At the rev-vdW-DF2 level, Bi substituting for W in NbW2MoS8 (space group Imm2) (1 in 4) shows a DOS within ~0.4 eV of E_F of 0.407 states/eV per atom.
At the r2SCAN+rVV10+SOC level, a neutral Zn-on-Ti antisite (site 2 of 3) in Ti5MoZn4 (space group P4/mmm) (40-atom cell) shows a DOS within ~0.4 eV of E_F of 0.777 states/eV per atom.
At the HSE06 hybrid DFT level, a Pt substitutional on Co (Pt_Co) in VIrCo (space group P6₃/mmc, no. 194) (substitution level 1/12) shows a DOS within ~0.4 eV of E_F of 0.476 states/eV per atom.
At the DFT-LDA level, Ta substituting for W in ScWF6 (space group Fm-3m) (1 in 4) (remark: doubtful: a missing or small moment may come from starting with too little spin, or none) shows a DOS within ~0.4 eV of E_F of 0.873 states/eV per atom.
At the HSEsol level, neutral C at an interstitial site (Cᵢ) in PdCu₅Zn₆ (space group Cmmm, no. 65) (supercell of 36 atoms) shows a DOS within ~0.4 eV of E_F of 0.222 states/eV per atom.
According to DFT-LDA, Ir₃Se₂Te₄ (space group C2/m, no. 12) has a DOS within ~0.4 eV of E_F of 0.232 states/eV per atom.
At the HSE06 hybrid DFT level, a Hf substitutional on Y (Hf_Y) in Y₂Al₃Si₂ (space group C2/m, no. 12) (substitution level 1/8) shows a DOS within ~0.4 eV of E_F of 0.227 states/eV per atom.
At the DFT (PBEsol) level, a vanadium substitutional on Hf in HfAsP (space group P4/nmm, no. 129) (substitution level 1/8) shows a DOS within ~0.4 eV of E_F of 0.349 states/eV per atom.
At the DFT (PBEsol) level, W₄Mn₅Cr₃Ge₂Si₂ (space group Fmm2, no. 42) shows a DOS within ~0.4 eV of E_F of 0.890 states/eV per atom and a mixing enthalpy with respect to P4/mmm W₂Mn₄GeSi and P4/mmm W₂Cr₄GeSi of 6.956 meV per atom.
At the BEEF-vdW level, P substituting for N (next to 2 Mg and 4 Zr) in MgZr3N4 (space group I4/mmm) (1 in 20) shows a DOS within ~0.4 eV of E_F of 0.226 states/eV per atom.
According to DFT (PBEsol), a neutral vanadium interstitial in V₄AgTe₈ (space group I-4m2, no. 119) (supercell of 26 atoms) has a DOS within ~0.4 eV of E_F of 0.730 states/eV per atom, a near-E_F spin polarization of 15.71 %, a net spin magnetization integrated over the cell of 13.51 μB and a maximum local spin moment of 1.991 μB.
At the optPBE-vdW level, Mo4GaGeC2 (space group P-6m2) shows a DOS within ~0.4 eV of E_F of 0.589 states/eV per atom.
At the r2SCAN+SOC level, Hf4Zn2In5 (space group P2/m) shows a DOS within ~0.4 eV of E_F of 0.359 states/eV per atom.
According to HISS, V₅Se₄ (space group I4/m, no. 87) (remark: doubtful: a missing or small moment may come from starting with too little spin, or none) has a DOS within ~0.4 eV of E_F of 0.357 states/eV per atom.
According to r2SCAN-L, Sc3Au2Al3Zn (space group Cm) has a DOS within ~0.4 eV of E_F of 0.576 states/eV per atom.
According to HSE06 hybrid DFT, Nb substituting for Co in VCo3 (space group Pm-3m) (8.33% Nb) has a DOS within ~0.4 eV of E_F of 0.497 states/eV per atom.